First-principles data

We ran r²SCAN+rVV10 on Al1 K1 O2 [I4̄2d, #122] and found that its crystallographic density Dx is 2.87 g/cm3, its energy relative to competing phases is 6 meV/atom and its atomisation energy per atom is 5.44 eV/atom. We ran r²SCAN on Mgᵢ in As2 O6 Pd1 [P3̄1m, #162] and found that its interstitial magnesium binding energy is 1.98 eV, its intercalation voltage for one added Mg atom is 0.99 V, its excess volume of the cell with one added Mg atom over the pristine cell is 23.6 Å^3 and its Δμ_tot of the cell upon incorporation of a single Mg atom is 2 Bohr magnetons. We ran r²SCANh on Cd2 P1 Sb3 Sn2 [C2, #5] and found that its ΔEf is -0.11 eV/atom. When WZ InP is calculated with r²SCAN (remark: no self-trapped carrier was found), the EST (hole) is 0.00 eV. When Bi3 In1 O7 [C222₁, #20] is calculated with r²SCAN, the electronic part of the relative permittivity at the r²SCAN level is 25.90. We ran r²SCAN+rVV10 on neutral V(Al) in Al1 Sb3 Sr3 [Cmce, #64] and found that its M_tot(with vacancy) − M_tot(pristine) is 0.89 Bohr magnetons. We ran r²SCAN on Al2 La1 [P6/mmm, #191] and found that its ΔEf is -0.51 eV/atom. When Al2 La1 (Fd-3m) is measured, the formation enthalpy is -36 kcal/mol (298 K). When a dilute Ag solute in ScHf4N5 [R-3m] is calculated with r²SCAN, the solution energy of Ag relative to its pure element is 2.17 eV, the solution energy of Ag at the solubility limit is 2.17 eV and the V(cell with one Ag solute) − V(pristine cell) is 3.5 Å^3.